With PET-MAD-S 1.6 (machine-learned potential), we obtain for RbBrF (space group I4/mmm) a bulk modulus of 23 GPa.
Calculations on the (010) facet of Ta₂NiGe (space group P2₁/m) (7.2 Å thick film) with HISS+SOC yield a density of states within about 0.2 eV of the Fermi level of 0.577 states/eV per atom.
Calculations on CaMgO₆ (space group C2) with HSE06+BSE yield a binding energy of the lowest direct exciton of 2.654 eV.
With AM05, we obtain for a neutral vacancy on the Mn sublattice in YMnC₂ (space group P6₃/mmc) (supercell size: 32 atoms) a density of states within about 0.4 eV of the Fermi level of 0.485 states/eV per atom, a spin polarisation near the Fermi level of -2.97 %, a net spin moment of the cell of 14.73 μB and a largest spin moment on one atom of 2.318 μB.
Calculations on the (100) facet of MoAlSb (space group I4mm) (5.2 Å thick film) with DFT-HSE06 (remark: doubtful: it includes the strain energy of another functional's geometry) yield a surface energy of 1.82 J/m².
Calculations on Ta2Ru3Al (space group P4/mmm) with MACE-MPA-0 (machine-learned potential) (remark: without LO-TO splitting) yield a highest zone-center phonon of 341 cm⁻¹.
Calculations on a neutral vacancy on the H sublattice in barium nitride hydride (Ba₂NH) (space group R3m) (supercell size: 28 atoms) with DFT-PBEsol yield a net spin moment of the cell of 1 μB and a largest spin moment on one atom of 0.019 μB.
With DFT-PBEsol, we obtain for Zr₃NbC₂N₂ (space group P6̄m2) an elastic constant C33 of 539.7 GPa, an elastic constant C44 of 136.4 GPa, a Poisson's ratio (Hill average) of 0.249, a longitudinal speed of sound in a polycrystal of 8.065 km/s, a transverse speed of sound in a polycrystal of 4.665 km/s and an elastic Debye temperature of 677.3 K.